Computed values

* Nb7Ta (space group I4/mmm): HSE06 (remark: doubtful: it includes the strain energy of another functional's geometry) formation enthalpy 0.01 eV/atom